Computed values

C26H26Cl2N2S3 [#2] was studied in PBEsol+D3(BJ), where its electron effective mass equals 1.95 m_0. Within DFT (r2SCAN), LiMgFeO3 [#44] is found to have an electron effective mass of 3.25 m_0.